Task: estimate the PW6B95-D3(BJ)//ωB97X-D3(BJ) result for the gas-phase ligand exchange IrCl3 + SiH(CH3)3 → IrHCl2 + SiCl(CH3)3 (remark: not checked against measurements; strong spin-orbit coupling is left out).
Answer: transition-state enthalpy at 298 K (relative to the separated reactants, triplet path, step 2 of 2) -89.8 kJ/mol

Task: estimate the r2SCAN + T-matrix result for a vanadium dopant on a Mg site in rock-salt MgO (neutral, 3 unpaired electrons) (remark: not checked against measurements; leaves out scattering by the defect's spin or reorientation).
Answer: lowest resonant phonon-scattering frequency (sharp or broad, from the scattering phase shifts) 14 THz

Task: estimate the r²SCAN result for a Zn atom (with a share of the trapped electrons; neighbours O at 2.00, 2.11 and 2.12 Å; nearest metal Zn at 2.53 Å; 1.54 Å from the defect) at an O vacancy with one H 3.5 Å away (charge -1; as H on metal; the missing O was bonded to 3 In and 1 Zn; the metals nearest to the vacant site are Zn at 1.5 Å, Zn at 1.7 Å, Zn at 1.8 Å, Zn at 2.4 Å and Zn at 3.2 Å) in non-crystalline InGaZnO4 (remark: a learned potential made the glass; metals trap two of the electrons, and in HSE06 such forms are almost never as stable as charge +1; includes a lasting rearrangement of the glass).
Answer: gain of s electrons in the atom's sphere (relative to the same atom without the defect) 0.06

Q: What does optB88-vdW//rev-vdW-DF2 give for CH3NCH2* on Mo3Si(110) (Si-terminated) with 8.9 C per nm² pre-adsorbed (1.35 nm² cell) (remark: the same calculation in rev-vdW-DF2 missed its lab check on clean surfaces; the surface itself rearranges; may include a further rebuilding of the surface)?
A: The adsorption energy (negative if bound) is -1.54 eV and the change in adsorption energy from the clean surface (positive if weaker) is 0.12 eV.

Task: estimate the BEEF-vdW on rev-vdW-DF2 geometries result for an ordered monolayer of the phosphonic acid C2H7O3P (R-PO(OH)2 → RPO3H* + ½ H2, R = ethyl) on bare Al(111) (3.63 molecules per nm², 1 per cell) (remark: this kind of calculation missed its lab check; such changes were mostly too negative; a thicker slab binds a little more weakly).
Answer: change in work function on coating -1.58 eV

Q: What does RPBE//rev-vdW-DF2 give for the decomposition of surface-bound SiH(CH3)3 to surface-bound Si(CH3)3 and H on Mo(110) with 7.1 coadsorbed CH3 per nm² (1.12 nm² cell) (remark: the reactant is unbound in this method, so this means little)?
A: The activation barrier from the adsorbed reactant is 1.40 eV.

Q: What does LAK on r2SCAN geometries give for an O atom (bonded to 3 In and 1 Ga; 2.94 Å from the defect) at an O vacancy holding one H (charge -1; as H on metal; the missing O was bonded to 2 In and 2 Zn; nearest metals Zn at 1.9 Å, In at 2.2 Å, In at 2.3 Å, Zn at 2.3 Å and Zn at 3.0 Å) in a-InGaZnO (In:Ga:Zn = 3:1:1) (remark: such values missed their lab check; a learned potential made the glass; it may ionize in a larger cell; metals trap two of the electrons, and in HSE06 such forms are almost never as stable as charge +1)?
A: The quadrupole coupling C_Q of ¹⁷O is -1.18 MHz.

Task: estimate the r2SCAN with semicore states result for an In atom (bonded to 5 O at 2.10 to 2.36 Å) in amorphous In-Zn mixed oxide with a molar In-to-Zn ratio of 5:1 (defect-free, quenched sample 6) (remark: such values missed their lab check, which had only other elements; a learned potential made the glass).
Answer: quadrupole coupling C_Q of ¹¹⁵In -230 MHz